Formula & Symmetry & System & Theory & Remark & Result \\
\hline
silicon-doped InAlP$_{2}$ (P-4m2) with [Si_In] = 1.4×10²¹ cm⁻³ (12.5% of that sublattice) & - & non-SOC calculation, ordered alloy host at its undoped r2SCAN lattice constants, periodic neutral impurity array & HSE06 on r2SCAN geometries & not checked against measurements & Fermi level position above the conduction band edge of the undoped host in the rigid-band approximation (RBA) at the same electron count 0.415 eV; rigid-band DOS at E$_{F}$ of the host at the same n-type carrier concentration 6.9e+21 per eV per cm³ \\
tin at the coherent heterophase boundary joining the (111) plane of iridium to the (0001) plane of ruthenium & - & areal solute density 1/0.77 nm⁻², commensurate 1:1 surface cells, θ = 0°, ε(Ru) = 0.5%, 0.5% & DFT-r2SCAN & not checked against measurements; an idealized interface, with no sites tried inside the Ru & E$_{seg}$ at the most favorable segregation site, relative to a substitutional site in bulk Ir (negative if bound) -0.04 eV \\
In-Ga-Zn oxide (amorphous, 2:1:3 metal atomic ratio) & - & O atom (bonded to 1 In and 2 Zn at 1.91 to 2.11 Å), quenched structure 7, no defects & DFT-r2SCAN & such values missed their lab check; a learned potential made the glass & ¹⁷O NMR quadrupolar coupling parameter C_Q 4.67 MHz; quadrupolar asymmetry parameter η$_{Q}$ 0.60 \\
HfF$_{4}$ in the amorphous phase & - & ligand transfer F* + B(CH3)3 → CH3* + BF(CH3)2, which hands CH3 to a top Hf atom (originally bonded to 6 F), 1.39 nm^2 surface supercell & RPBE//r2SCAN+rVV10 & not checked against measurements; one site of one small amorphous model & adsorption energy of the unreacted molecule (negative = exothermic) 0.13 eV; energy of reaction between the separated reactants and the separated products 0.85 eV; energy of the adsorbed products relative to the separated reactants, before desorption 1.22 eV; ΔE$_{des}$ of the gaseous product -0.37 eV \\
layered hexagonal phase of AlN containing beryllium at 12.5% and tin at 12.5% of the cation sites, constrained to stay flat & - & zero stress, one Al$_{36}$Be$_{6}$Sn$_{6}$N$_{48}$ special quasirandom structure (SQS) & HSE06 on r2SCAN+rVV10 geometries & not checked against measurements & VBO vs. wurtzite phase, anion-site alignment 1.32 eV; LUMO level relative to the wurtzite phase's LUMO, aligned at the anions 0.55 eV \\
O-transfer step from adsorbed CH$_{2}$CHCH(CH$_{2}$)O to the Rh(100) surface, CH$_{2}$CHCH(CH$_{2}$)O* → CH$_{2}$CHCHCH$_{2}$* + O* & - & - & harmonic transition-state theory on optB88-vdW//rev-vdW-DF2 & the same calculation in rev-vdW-DF2 missed its lab check on barriers & log10(k$_{f}$/s⁻¹) at 200 °C 7.3; log10(k$_{f}$/s⁻¹) at 300 °C 8.4; log10(k$_{f}$/s⁻¹) at 400 °C 9.2; log10 of the backward rate constant in site⁻¹ s⁻¹ at 300 °C and unit coverages -0.2 \\
Co & Fm-3m & Ar trapped at a vacancy, ferromagnetic, Ar next to 12 Co & RPBE & not checked against measurements; the small cell strains the interstitial, raising its energy & E$_{b}$ of interstitial Ar to the vacancy (no ZPE, E$_{b}$ > 0 for attraction) 4.69 eV; ZPE-corrected binding energy of interstitial argon to the vacancy (positive for attraction) 4.73 eV \\
C & Fd$\bar{3}$m, cubic & B–Al defect pair (B$_\text{C}$–Al$_\text{C}$), charge -1, spin 1/2, about C3v symmetry, nucleus: C with 1 B at 1.54 Å and 3 C at 1.54 Å, 1.54 Å from the atom with the most spin, mean of 3 alike & DFT-HSE06 & - & A$_{iso}$(¹³C) -10.7 MHz; b(¹³C) (where A∥ = a + 2b) 2.73 MHz; atomic spin population (Voronoi partitioning) 0.018 electrons; s-orbital spin population in the atom's PAW sphere -0.002 electrons; p-orbital spin population in the atom's PAW sphere 0.001 electrons \\
alpha-SnO & - & Pd dopant on a Sn site & DD-RSH-CAM & a further charge may be stable; this method missed its lab check & highest thermodynamically stable charge state 0.00 e; lowest charge state that is stable -2 e \\
Al(CH$_{3}$)$_{2}$Cl(ads) on (Al,Sc)-terminated Al$_{3}$Sc(111) with preadsorbed Al (16.4 nm⁻²) & - & cell cross-section 1.16 nm^2 & rev-vdW-DF2 & this method missed its lab check on clean surfaces; the surface itself rearranges; an adsorbed state may be short-lived & adsorption energy E$_{ads}$ (negative = bound) -1.41 eV \\
scandium-doped GaP (F-43m) with a dopant concentration of 7.7×10²⁰ atoms/cm³ (3.12% of the gallium replaced) & - & periodic dopants in charge state q = 0, undoped lattice parameters from r2SCAN, w/o SOC & TASK on r2SCAN geometries & the same calculation in HSE06 missed its lab check & theoretical doping-induced change in the separation of the host-like conduction and valence band edges -0.110 eV \\
single adsorbed manganese atom on (0001)-oriented titanium strained 3% in biaxial tension & - & - & r2SCAN+rVV10 & not checked against measurements; the search for paths was incomplete; functionals disagree on its spin & minimum activation energy for surface diffusion by hopping 0.034 eV \\
gaseous CBr3 & - & name: tribromomethyl radical & G0W0@ωB97X-D3(BJ)//ωB97X-D3(BJ) & not checked against measurements & negative of the energy of occupied level 1 relative to vacuum, counted from the highest, degenerate levels grouped 8.4 eV; negative of the energy of occupied level 2 relative to vacuum, counted from the highest, degenerate levels grouped 10.6 eV; negative of the energy of occupied level 3 relative to vacuum, counted from the highest, degenerate levels grouped 11.1 eV; negative of the energy of occupied level 4 relative to vacuum, counted from the highest, degenerate levels grouped 11.4 eV; negative of the energy of occupied level 5 relative to vacuum, counted from the highest, degenerate levels grouped 11.7 eV; negative of the energy of occupied level 6 relative to vacuum, counted from the highest, degenerate levels grouped 13.1 eV \\
GaP & F$\bar{4}$3m, cubic & recoiling Ga atom, E$_{PKA}$ = 14.3 eV, one run, T = 0 K, 144 atoms, CN = 4 (P), initial velocity ≈3° off [110] and 38° off the PKA→bonded neighbor vector, impact parameter b = 0.2 Å to Ga 3.9 Å ahead & PBEsol on r2SCAN geometries & not checked against measurements & maximum potential energy along the trajectory relative to the perfect crystal 9.44 eV \\
individual boron atom on otherwise adsorbate-free NiSi(010) (Pnma indexing, smallest lattice constant b) & - & - & transition-state theory on RPBE with r2SCAN+rVV10's prefactor & the same calculation in r2SCAN+rVV10 missed its lab check on barriers; it lies within the top layers, so is no ordinary adatom; probably depends on the cell's size; the thin slab distorts; the surface is metastable, as it has a lower form; the prefactor is assumed, and may be tenfold off & surface-diffusion hop rate per path, second-lowest-barrier direction, 25 °C 8.8e-08 s⁻¹; surface-diffusion hop rate per path, second-lowest-barrier direction, 100 °C 0.00097 s⁻¹; surface-diffusion hop rate per path, second-lowest-barrier direction, 250 °C 39 s⁻¹; surface-diffusion hop rate per path, second-lowest-barrier direction, 400 °C 14000 s⁻¹ \\
aminated m-HfO$_{2}$(001) surface with bridging NH$_{2}$ and bridging OH coverages of 3.8 and 3.8 nm⁻², respectively & - & surface Hf atom (bonded to 5 O and N, and to O of the adsorbate; 1.3 Å below the adsorbate-free surface's top heavy atom) beside reacted W(CO)6 (turned into C6H2NO6W (with NH2 from the slab, on Hf)), coverage 0.95 × 10¹⁴ cm⁻² & r2SCAN ΔSCF on r2SCAN+rVV10 geometries & its lab check passed, but had no case like this; the surface is metastable, as it has a lower form; other products may be lower; less sure for a transition metal in a compound & Hf 4f7/2 binding energy shift relative to the substrate peak -0.16 eV; initial-state contribution to the Hf 4f7/2 core-level shift relative to the substrate peak -0.28 eV; final-state contribution to the Hf 4f7/2 core-level shift relative to the substrate peak 0.12 eV \\
antiparallel (AP) GaSe-type AlS on PtS$_{2}$, stacked AbC AccA from bottom to top & - & site letters run upward, cations lowercase and anions uppercase, layers constrained to equal in-plane lattice constants & r2SCAN+rVV10 & not checked against measurements & vertical distance between the nearest atomic planes of adjacent layers 3.112 Å; electrostatic potential difference (vacuum above minus vacuum below) 212.1 mV; interlayer shear mode of rigid layers 19.9 cm-1; layer-breathing mode (LBM) frequency for rigid layers 33.5 cm-1; transferred electron density Δn (bottom layer → top layer) -6.14 ×10¹² cm⁻² \\
migration of S along a Σ3 [1$\bar{1}$0](111) symmetric tilt grain boundary in fcc-Ir & - & - & DFT-PBEsol & the same calculation in r2SCAN missed its lab check & relative stability of substitutional S (energy above the lowest-energy S state there) 0.00 eV; excess energy of the S_Ir–V_Ir defect complex over the most favorable S state there 0.65 eV \\
wurtzite AlN & P63mc & B on Al's site next to B on Al's site, charge -1, spin 1/2, about C1 symmetry, nucleus: Al with 4 N at 1.89 to 1.94 Å, 2.47 Å from the atom with the most spin & r2SCAN on HSE06 geometries & this charge is never the stable one; the isotropic part lacks core polarization & ²⁷Al Fermi contact coupling A$_{iso}$ -11.2 MHz; axial part b of the aluminum-27 hyperfine interaction (A∥ = A$_{iso}$ + 2b) 6.17 MHz \\
N_O point defect close to the interface of amorphous HfO$_{2}$ on amorphous SiO$_{2}$ & - & 0.7 Å into the amorphous HfO2 from interface 1, at a site bonded to 1 Hf + 1 Si, Fermi level at the VBM of amorphous HfO2, against N2 molecules and O2 molecules & DFT-r2SCAN & one site in one model; not converged with the cell's size; not checked against measurements & ΔH$_{f}$ (q = +2) 4.47 eV \\
Si & - & S–Ge defect pair (S$_\text{Si}$–Ge$_\text{Si}$), charge +1, spin 1/2, about C3v symmetry, nucleus: Ge with 3 Si at 2.36 Å, part of the defect and with the most spin & DD-PBE0 on HSE06 geometries & the isotropic part lacks core polarization & isotropic hyperfine coupling A$_{iso}$ of the ⁷³Ge nucleus -31.5 MHz; anisotropic ⁷³Ge hyperfine coupling constant b (A∥ = a + 2b) -15.3 MHz \\
B diffusion toward the bulk at the Si/Ti-terminated (131) face of TiSi$_{2}$ in the C54 phase & - & axes a < b < c, 1.4 B atoms/nm², from its most stable site up to 2.15 Å deep to that 2.15 to 4.3 Å deep & r2SCAN+rVV10 + harmonic transition-state theory on rescaled rev-vdW-DF2 geometries and vibrations & not checked against measurements; the saddle leads to a state with a displaced host atom & log₁₀[k(200 °C)/s⁻¹] -0.2; log₁₀[k(300 °C)/s⁻¹] 2.1; log₁₀[k(400 °C)/s⁻¹] 3.7 \\
amorphous indium gallium oxide with an atomic In:Ga ratio of 1:1 & - & O atom (bonded to 1 In and 2 Ga; 3.72 Å from the defect) (the lower in coupling of 2 such) at interstitial H (charge -1; as a hydroxyl; nearest metals In at 2.4 Å, Ga at 2.6 Å, In at 2.8 Å, Ga at 3.1 Å and Ga at 3.3 Å) & HSE06 on r2SCAN geometries & such values missed their lab check; a learned potential made the glass; metals trap two of the electrons, and in HSE06 such forms are almost never as stable as charge +1 & ¹⁷O NMR quadrupolar coupling parameter C_Q 4.28 MHz \\
CH$_{3}$O/Ru(10$\bar{1}$5) with 1.8 acac nm⁻² preadsorbed & - & 1.69 nm² cell, acac: acetylacetonate & r2SCAN+rVV10//rev-vdW-DF2 & the same calculation in rev-vdW-DF2 missed its lab check on clean surfaces; the clean surface's cell may differ in width & change in adsorption energy relative to the clean surface (positive = weaker binding) -0.29 eV \\